First-principles data

| compound | space group | method | cell volume per atom [Å³ per atom] |
|---|---|---|---|
| chalcopyrite CdSb<sub>2</sub>Si | - | HSE06 | 30.2 |
| tetragonal MgNiSc | P4/mmm, #123 | r2SCAN | 17.6 |
| Ta3WSTe7 | Cm | r2SCAN+rVV10 | 25.9 |
| orthorhombic ordered In<sub>0.2</sub>Al<sub>0.8</sub>P<sub>0.4</sub>As<sub>0.6</sub> | Imm2, #44 | MACE-MPA-0+D3(BJ) (machine-learned potential) | 22.7 |